Calculated properties

Task: estimate the DFT (r2SCAN) result for Ca3MgZn2N2Sb2 (Pm) (on the lattice of Ca3MgZn2N2As2).
Answer: near-Fermi-level density of states (DOS, window half-width ≈ 0.2 eV) 0.076 states/eV per atom

Task: estimate the hybrid DFT (HSE06) result for Zr₃Pd₄P₄ (No. 121) (remark: doubtful: it includes the strain energy of another functional's geometry).
Answer: ΔE_f -1.00 eV atom⁻¹

Q: What does PBEsol+D3(BJ) give for C₂H₄N₂S₂ (No. 14)?
A: The calculated bandgap energy is 2.12 eV.

Q: What does SevenNet-0 (machine-learned potential) give for CaCuO₂ (No. 11) (2 GPa)?
A: The V/N is 12.6 A^3/atom.

Task: estimate the optPBE-vdW result for AuSn₂Sb₃ (No. 8) (remark: doubtful: it includes the strain energy of another functional's geometry).
Answer: ΔE_f 0.05 eV atom⁻¹

Q: What does PET-OMAD-S (machine-learned potential) give for RbAlSbH (No. 186)?
A: The arithmetic mean of the Voigt and Reuss shear moduli is 17.31 GPa, the modulus of elasticity (Hill average) is 42.66 GPa, the stiffness matrix element C11 is 58.55 GPa, the stiffness matrix element C12 is 23.42 GPa, the stiffness matrix element C13 is 10.99 GPa and the stiffness matrix element C33 is 39.57 GPa.

Q: What does PET-OMat-S (machine-learned potential) give for WRu6Al5 (Cmmm) (remark: without LO-TO splitting)?
A: The highest-frequency Γ mode without LO–TO splitting is 346 cm-1.

Q: What does rVV10 give for C₁₀H₁₂N₂O₈S₂ (No. 2) (-2% (001) biaxial strain) (remark: doubtful)?
A: The CBM effective mass is 3.84 m_e.